Computed values

According to r2SCAN on r2SCAN+rVV10 geometries, reacted SiF2 (split into Si (on O) and 2 × F (on Al)) on bare (0001) surface of α-Al₂O₃ (at a coverage of 0.73/nm²) (remark: other products may be lower) has a change in vacuum level on adsorption (after minus before) of 1.50 eV.

At the r2SCAN on r2SCAN+rVV10 geometries level, the adsorbed product of the step O-H* + HfCl4 → O-HfCl3* + HCl on (101)-oriented α-cristobalite SiO₂ with surface concentrations of 2.4 × 10¹⁴ OSi(CH3)3/cm² and 2.4 × 10¹⁴ OH/cm² (at a coverage of 0.61/nm²) (remark: one of several forms of this termination; the product may have lower forms) shows a change in vacuum level on adsorption (after minus before) of 0.15 eV.

According to r2SCAN on r2SCAN+rVV10 geometries, intact adsorbed Ru(EtCp)2 on bare monoclinic HfO2(-111) (coverage 0.76 per nm²) has a change in vacuum level on adsorption (after minus before) of -0.74 eV.

At the r2SCAN on r2SCAN+rVV10 geometries level, intact adsorbed BF3 on (2×1)-reconstructed Si(100) surface with one Si–OH and one Si–H per dimer, all Si–OH on the same side of the row (at a coverage of 0.85/nm²) shows a change in vacuum level on adsorption (after minus before) of 0.66 eV.

At the r2SCAN on r2SCAN+rVV10 geometries level, intact adsorbed MoO2Cl2 on hydroxylated wurtzite ZnO(0001) with a bridging OH density of 5.6 × 10¹⁴ cm⁻² (at a coverage of 0.92/nm²) (remark: the slab has an unscreened polarization field; partly dissociated, with a bond stretched by over 18%; a bond of the surface opens) shows a change in vacuum level on adsorption (after minus before) of 1.97 eV.

According to r2SCAN on r2SCAN+rVV10 geometries, intact adsorbed PH3 on clean AlN(101̄0) (at a coverage of 1.08/nm²) has a change in vacuum level on adsorption (after minus before) of -0.72 eV.

At the r2SCAN on r2SCAN+rVV10 geometries level, reacted XeF2 (split into Xe (with no bond to the surface) and 2 × F (on Ge)) on bare Ge(100), with buckled dimers (p(2×2)) (coverage 0.78 per nm²) (remark: other products may be lower) shows a change in vacuum level on adsorption (after minus before) of 0.30 eV.

According to r2SCAN on r2SCAN+rVV10 geometries, reacted BCl3 (split into BCl2 (on N) and Cl (on Ga)) on clean GaN(101̄0) (at a coverage of 1.01/nm²) (remark: other products may be lower) has a change in vacuum level on adsorption (after minus before) of 0.37 eV.

At the r2SCAN on r2SCAN+rVV10 geometries level, the adsorbed product of the step O-H* + HfCl4 → O-HfCl3* + HCl on OH-terminated bixbyite In₂O₃(111) with a bridging OH density of 3.4 nm⁻² (at a coverage of 0.56/nm²) (remark: the product may have lower forms) shows a change in vacuum level on adsorption (after minus before) of 1.24 eV.

According to r2SCAN on r2SCAN+rVV10 geometries, reacted SiH2Cl2 (split into ClH2Si (on O and Zr) and Cl (on Zr)) on bare monoclinic ZrO2(-111) (coverage 0.75 per nm²) (remark: other products may be lower) has a change in vacuum level on adsorption (after minus before) of 0.10 eV.

According to r2SCAN on r2SCAN+rVV10 geometries, intact adsorbed HfI4 on β-Si₃N₄(0001) surface with 6.0 NH₂ and 6.0 NH groups per nm² (at a coverage of 0.67/nm²) has a change in vacuum level on adsorption (after minus before) of 1.50 eV.

At the r2SCAN on r2SCAN+rVV10 geometries level, reacted XeF2 (split into Xe (on Zn) and 2 × F (on Ga)) on clean amorphous InGaZnO₄ (at a coverage of 0.86/nm²) (remark: one small patch, and a learned potential made the glass; other products may be lower) shows a change in vacuum level on adsorption (after minus before) of -0.02 eV.

According to r2SCAN on r2SCAN+rVV10 geometries, the adsorbed product of the step O-H* + MoO2Cl2 → O-MoO2Cl* + HCl on OH-terminated bixbyite Y₂O₃(111) with a bridging OH density of 3.1 nm⁻² (at a coverage of 0.52/nm²) (remark: the product may have lower forms) has a change in vacuum level on adsorption (after minus before) of 0.37 eV.